Crystal, Symmetry, Case, Theory, Remark, Result
bare (110) face of molybdenum, -, "reaction MoCl5 → MoCl4* + Cl* at a full inhibitor layer of C6H6 (bound by C6H6 → C6H5* + ½ H2; 2.6 per nm²), A = 1.54 nm², P = 10 Pa", transition-state theory on optB88-vdW//r2SCAN+rVV10, "not checked against measurements; an upper limit; other bonds change too; the adsorbed precursor is ionized, so this holds only at about one per cell; the inhibitors move aside, over an unknown barrier; with estimated vibrations", "lg(r_net / s⁻¹) per site, competing pathways excluded, T = 250 °C 4.1; lg(r_net / s⁻¹) per site, competing pathways excluded, T = 400 °C 4.1; lg(r_net / s⁻¹) per site, competing pathways excluded, T = 550 °C 3.9"
amorphous Ta₂O₅ surface with an OH density of 4.7 nm⁻², -, "reaction O-H* + Ru(tmm)(CO)3 → O-Ru(CO)3(tmm·H)* (Ru(tmm)(CO)3 = tricarbonyl(trimethylenemethane)ruthenium) at a full inhibitor layer of butanethiol (bound by BuSH + OH* → C4H9S* + H2O; 3.1 per nm²), A = 1.27 nm², P = 10 Pa", transition-state theory on r2SCAN+rVV10, "not checked against measurements; one patch of a glass that a learned potential made; the product can fall back, so it assumes a further step that takes 1 s; the slab has a lower form; with estimated vibrations", "lg(r_net / s⁻¹) per site, competing pathways excluded, T = 150 °C -12.4; lg(r_net / s⁻¹) per site, competing pathways excluded, T = 250 °C -10.3; lg(r_net / s⁻¹) per site, competing pathways excluded, T = 350 °C -10.2"
organosilicate glass (SiCOH) with two methyl groups to three Si (modelled as Si27C18O45H54), -, "reaction Si-CH3 + H2S → Si-SH + CH4 of one molecule with one Si-CH3 bond, at one 1.83 Å bond picked as typical, with the attacked Si bonded to 3 O and 1 C, and the leaving C to 3 H and 1 Si at angles of 109°, 110° and 113° to the bond", transition-state theory on r2SCAN+rVV10, not checked against measurements; the glass is a bond-switching model; other bonds change too; no tunnelling or back reaction, "log10 of the attempt frequency in s⁻¹ at 900 °C, including the zero-point energy factor 11.4"
adsorbate-free Ru (0001) facet, -, "surface Ru atom (bonded to H and 9 Ru; level with the adsorbate-free surface's top heavy atom; one of 4 alike) beside reacted Mo(C6H6)2 (split into C12H10Mo (on Ru) and 2 × H (on Ru)), 0.99 nm⁻² coverage", PBEsol ΔSCF on r2SCAN+rVV10 geometries, "its lab check passed, but had no case like this; other products may be lower", "E_B(Ru 3d5/2) (E_F = 0, calibrated to one experimental line) 279.67 eV; binding energy offset of the ruthenium 3d5/2 photoemission peak from the substrate's own peak -0.32 eV"
Mo(cyclo[CCHCHCHCHCH]) adsorbed on Si-terminated tetragonal MoSi2(112), -, -, rev-vdW-DF2, this method missed its lab check, "energy of formation from Mo(s), CH₄(g) and H₂(g) 4.83 eV"
B2 C1 Lu1 Ni2, I4/mmm, r2SCAN-relaxed structure, r2SCAN + spin-orbit coupling, -, "product of bulk resistivity and electron mean free path for current along a, with constant mean free path 9.69 ×10⁻¹⁶ Ω m²; ρλ along the c axis at constant λ 10.5 ×10⁻¹⁶ Ω m²; ρλ (constant λ, from direction-averaged σ) 9.94 ×10⁻¹⁶ Ω m²"
oxygen vacancy in amorphous indium–gallium–zinc oxide (In:Ga:Zn atomic ratio 1:3:2), -, independent structural model 4 with 168 atoms, DD-PBE0, a learned potential made the glass; not checked against measurements; corrected for the glass's own relaxation, "trap depth below E_C of the (+2/0) level, with the energetically preferred site taken for each charge 0.59 eV"
gaseous RuO(C2H5)Cp(CO), -, -, ωB97X-D3(BJ), -, magnitude of the dipole moment 3.42 D
amorphous Si₄₄N₆₂H₂₆ (a model of SiN:H at 20 at.% H concentration), -, "reaction Si-N + NH3 → Si-NH2 + H-N of one molecule with one Si-N bond, attack at the Si of one SiN4 unit, 1.71 Å bond taken as typical, leaving N shared by 3 Si at 111° and 131° to this bond", transition-state theory on r2SCAN+rVV10, not checked against measurements; the glass is a bond-switching model; the attacked bond doesn't fully break; no tunnelling or back reaction, "log10 of the attempt frequency in s⁻¹ at 25 °C, including the zero-point energy factor 14.6; log10 of the rate constant in s⁻¹ from the pre-reaction complex at 400 °C -4.1; log10(r/s⁻¹) for the per-bond rate r at 400 °C and an equilibrium gas pressure of 1 bar -20.8; log10 of the attempt frequency in s⁻¹ at 400 °C, including the zero-point energy factor 13.5; log10 of the rate constant in s⁻¹ from the pre-reaction complex at 900 °C 3.0; log10(r/s⁻¹) for the per-bond rate r at 900 °C and an equilibrium gas pressure of 1 bar -9.9"
gaseous Mo(OSi(NH2)3)Cl4, -, -, ωB97X-D3(BJ), -, magnitude of the dipole moment 6.10 D
free pair of neutral oxygen and platinum atoms, -, "lowest-energy state found, with respect to the isolated atoms", scalar-relativistic MP2, not checked against measurements, interatomic potential at 0.5 Å 938.0 eV; interatomic potential at 0.6 Å 508.1 eV; interatomic potential at 0.7 Å 280.5 eV
α-Al2O3, R-3c, "C on Al's site next to interstitial O, charge +1, atom: Al with 5 O at 1.81 to 1.94 Å, 3.8 Å from the defect", PBEsol ΔSCF on r2SCAN geometries, "such values missed their lab check, which had only other elements", Al 2p core-level shift (CLS) referenced to the ideal bulk crystal 0.78 eV
Ni2 Si1, Pnma, Cu_{Si} defect, DFT (r2SCAN), not checked against measurements, "E_f − E_f,min for Cu sites, Ni-rich limit bounded by zero native defect formation energy 0.00 eV; E_f − E_f,min for Cu sites, Si-rich limit bounded by zero native defect formation energy 2.35 eV; relative formation energy of Cu (most stable site = 0) at chemical potentials midway between the two limits 0.67 eV"
the gas-phase reaction PH2(tBu) → PH + isobutane, -, -, ωB97M-V//PBE0-D3(BJ), not checked against measurements, "molar enthalpy of reaction, Δ_rH_m, at 298 K 203.1 kJ/mol; reaction Gibbs free energy at 298 K and 1 bar 159 kJ/mol; reaction Gibbs free energy at 500 K and 1 bar 130 kJ/mol; reaction Gibbs free energy at 700 K and 1 bar 101 kJ/mol"
OH-terminated α-cristobalite SiO₂(101) bearing 4.9 single Si–OH groups per square nanometer, -, "C atom (in C4H11NSi; bonded to 3 H and Si) of the adsorbed product of the step O-SiMe2(NMe2)* + H → O-SiMe(NMe2)(CH2)* + H2 (earlier: SiMe2(NMe2)2 binds at O-H and loses NMe2 as HNMe2), 0.61 nm⁻² coverage", HSE06 ΔSCF on r2SCAN+rVV10 geometries, "its lab check passed, but had no case like this; the product may have lower forms", binding energy E_b of the carbon 1s level with respect to the vacuum level of the surface without adsorbates (calibrated to one measured line) 290.00 eV
gaseous SiCl(NMe2)3, -, name: chlorotris(dimethylamino)silane, r2SCAN-D4//ωB97X-D3(BJ), not checked against measurements, vertical IE 7.54 eV; adiabatic ionization energy (AIE) 7.10 eV
zinc blende GaAs, F-43m, "Ge_{Ga} defect, +1 charge state, excluding phonon scattering by free carriers", PBEsol (partly with r2SCAN force constants) + T-matrix and Boltzmann transport, the same calculation in r2SCAN missed its lab check on dopants that give free carriers; the defect's scattering is probably a little low, "κ_ph (T = 300 K, n_def = 1 × 10¹⁷ cm⁻³) 35.9 W/(m K); lattice thermal conductivity (LTC) with 1 × 10^18 defects/cm^3 at T = 300 K 35.9 W/(m K); lattice thermal conductivity κ_l (300 K, 1e19 defects/cm³) 35.7 W/(m K); phononic thermal conductivity at 300 K with 1 × 10²⁰ defects per cubic centimeter 34.2 W/(m K); lattice thermal conductivity (LTC) with 1 × 10^21 defects/cm^3 at T = 300 K 26.7 W/(m K)"
solid CH3BCl5NSi (SMILES CN(B(Cl)Cl)[Si](Cl)(Cl)Cl), -, "molecular crystal, sp. gr. P21/m, Z(primitive) = 2", rev-vdW-DF2, this method missed its lab check on differences between like compounds; this functional's sublimation energies depend on the pseudopotentials, energy of sublimation in the static-lattice approximation 82.9 kJ/mol; molar sublimation enthalpy Δ_subH_m(298 K) 78.1 kJ/mol; E_coh (relative to isolated molecules at the in-crystal geometry) 84.8 kJ/mol; negative of the monomer deformation energy in the crystal (−E_def) -2.0 kJ/mol
splitting of SiF₃–CH₃ (a cluster mimicking low-k organosilica) at the Si–C bond by F⁻ in water, -, "associative pathway, 4 additional explicit waters, etchant concentration 1 mol/L", LC-ωPBE-D3(BJ)/SMD//B3LYP-D4, this method missed its lab check, "G(reactant complex) − G(separated reactants) at 25 °C 36.2 kJ/mol; Gibbs energy change from the separated reactants to the first intermediate (adduct) at 25 °C 3.2 kJ/mol; ΔG_TS2 relative to the free reactants (Si-O bond forming, T = 25 °C) 24.5 kJ/mol; relative Gibbs energy of the adduct INT2 (25 °C, separated reactants as zero) 22.9 kJ/mol; Gibbs energy of the third transition state relative to the separated reactants (Si-C breaks and H transfer, 25 °C) 122.2 kJ/mol; ΔG_PC relative to isolated reactants (T = 25 °C) -100.5 kJ/mol"
oxygen vacancy in amorphous indium–gallium–zinc oxide (In:Ga:Zn atomic ratio 10:1:1), -, independent structural model 1 with 177 atoms, HSE06 + transition-state theory with r2SCAN prefactors, a learned potential made the glass; not checked against measurements, "effective activation energy of defect diffusion, charge state +2, 100 to 400 °C 1.32 eV; log D_0 (base 10, D_0 in cm²/s) from the Arrhenius relation D = D_0 exp(-E_a/kT), q = +2, 100 to 400 °C -1.0"
Al3Sc, Pm-3m, "free-standing 1.3 nm thick (110) film, 9 atomic layers, both faces Al-terminated, 300 K, current along [001], by projection on atomic spheres", DFT (r2SCAN), -, "fraction of the ballistic conductance carried by layer 7 from the top (Al) 4.7 %; ballistic conductance projected onto layer 8 from the top (Al + Sc), normalized to the total 19.6 %; fraction of the ballistic conductance carried by layer 9 from the top (Al) 6.7 %"
an isolated pair of neutral Al and Cr atoms, -, "lowest electronic state found, relative to the separate atoms", scalar-relativistic CCSD(T), not checked against measurements, interatomic potential at 0.15 Å 10732.9 eV; interatomic potential at 0.2 Å 6127.0 eV; interatomic potential at 0.25 Å 3878.5 eV; interatomic potential at 0.3 Å 2642.1 eV; interatomic potential at 0.35 Å 1793.4 eV; interatomic potential at 0.4 Å 1246.4 eV
wurtzite Al0.67Sc0.33N with Be on 18.8% of the cation sites and compensating vacancies on 6.25% of the N sites, -, "stress-free, one quasi-random Al23Sc16Be9N45 cell, single domain", hybrid DFT (HSE06), not checked against measurements, "e33 2.72 C m⁻²; e31 -0.60 C m⁻²; e15 -0.07 C m⁻²; substrate-clamped piezoelectric coefficient (e31,f) -2.48 C m⁻²"
free pair of neutral scandium and cesium atoms, -, "lowest-energy state found, with respect to the isolated atoms", scalar-relativistic ωB97M-V, not checked against measurements, interatomic potential at 0.25 Å 11585.0 eV; interatomic potential at 0.3 Å 7457.1 eV; interatomic potential at 0.35 Å 5041.2 eV; interatomic potential at 0.4 Å 3554.8 eV; interatomic potential at 0.45 Å 2595.2 eV; interatomic potential at 0.5 Å 1925.3 eV
polar Pca2₁ phase of HfO₂ with 9.38 cat.% Ni and compensating vacancies on 4.69% of O sites, -, "zero stress, single Hf₂₉Ni₃O₆₁ SQS, single domain, axis 1 ∥ long axis, axis 3 ∥ P (fluorite reference)", hybrid DFT (HSE06), not checked against measurements, "d33 piezoelectric coefficient -1.2 pm/V; d31 piezoelectric coefficient -1.1 pm/V; d32 piezoelectric coefficient -1.1 pm/V; d15 piezoelectric coefficient 0.1 pm/V; d24 piezoelectric coefficient 14.4 pm/V; piezoelectric strain coefficient d33,f of a laterally clamped film, along c -1.96 pm/V"
amorphous InGaZnO_x (In/Ga/Zn molar ratio 4/1/1), -, "O atom (bonded to 2 In and 1 Zn; 3.87 Å from the defect) at an O vacancy (charge 0; the missing O was bonded to 2 In, 1 Ga and 1 Zn; nearest metals Ga at 1.3 Å, In at 2.0 Å, In at 2.4 Å, Zn at 2.5 Å and In at 3.5 Å)", HSE06 on r2SCAN geometries, "such values missed their lab check; a learned potential made the glass; the sign means little, as η is near 1", electric quadrupole coupling constant C_Q of the O-17 nucleus 4.81 MHz
Al-terminated θ-CuAl2(110) / 4 atomic planes of W2N (fcc metal with ordered N in half of its octahedral holes)(001) / Al-terminated θ-CuAl2(110) junction, -, "bottom-to-top order, 5:6:5 commensurate interface supercell (surface cells per layer), max. strain 3.7%, layer-to-layer twist of close-packed rows 16°, then 16°", DFT (r2SCAN), an idealized interface; a lower structure may exist, layer spacing where the lower CuAl₂ slab meets W₂N 1.88 angstrom; shortest Al-N contact at the bottom W₂N-on-CuAl₂ interface 2.06 angstrom; shortest Al-W contact at the bottom W₂N-on-CuAl₂ interface 2.56 angstrom; shortest Cu-N contact at the bottom W₂N-on-CuAl₂ interface 2.93 angstrom; shortest Cu-W contact at the bottom W₂N-on-CuAl₂ interface 2.54 angstrom
the aqueous equilibrium [Fe(C2H3N3)(H2O)5]²⁺ ⇌ [Fe(C2H2N3)(H2O)5]⁺ + H⁺, -, "ligand, in any protonation state: 1,2,4-triazole", ωB97M-V/SMD//B3LYP-D4 with no outer waters and a literature proton hydration energy, this method missed its lab check; the method's mean absolute error on like measurements is 4.1 log units, acid dissociation exponent at 25 °C 6.7; standard Gibbs free energy change for the reaction at 25 °C 38.3 kJ/mol
amorphous InGaZnO_x (In/Ga/Zn molar ratio 1/2/1), -, "Zn atom (bonded to 4 O; 3.53 Å from the defect) at an O vacancy holding one H (charge +1; as H on metal; the missing O was bonded to 1 In, 1 Ga and 1 Zn; nearest metals Ga at 1.7 Å, Zn at 1.9 Å, In at 2.9 Å, Zn at 3.5 Å and Ga at 3.5 Å)", DFT (r2SCAN), such values missed their lab check; a learned potential made the glass; includes a lasting rearrangement of the glass, QCC C_Q for Zn-67 19.8 MHz; electric field gradient asymmetry parameter 0.73
dissociative electron attachment to gas-phase P(SiH₃)₃ forming SiH₃⁻ and P(SiH₃)₂, -, -, CCSD(T)//ωB97X-D3(BJ), not checked against measurements, minimum energy thermochemically required for the reaction at 0 K 1.76 eV
amorphous Si3N4 with 4.3 NH2 and 4.3 NH per nm², -, "reaction [C4H7O2]* + Ru(tmm)(CO)3 → [C4H7O2]Ru(tmm)(CO)2* + CO (Ru(tmm)(CO)3 = tricarbonyl(trimethylenemethane)ruthenium) at a full inhibitor layer of butanoic acid (bound by nPrCOOH + NH2* → C4H7O2* + NH3; 4.3 per nm²), less one molecule per cell,, 1.16 nm² cell", r2SCAN+rVV10, an unconfirmed saddle; one patch of a glass that a learned potential made; the slab has a lower form, Bader charge of the reacting O atom at the transition state -1.25 e; Bader charge of the reacting Ru atom at the transition state 0.87 e; Bader charge of the reacting C atom at the transition state 1.15 e
Si dangling-bond defect of the Si_2O≡Si type near the interface of SiO₂ on Si(001), -, "1.2 Å into the Si from interface 1, total charge 0, reaction: Si-H + H2O → Si-OH + H2", HISS, one path at one site in one model; not checked against measurements, "E_IS − [E(neutral passivated site) + E(H₂O, gas)] -0.34 eV; transition-state energy relative to the isolated neutral passivated site and gas-phase H₂O 1.13 eV"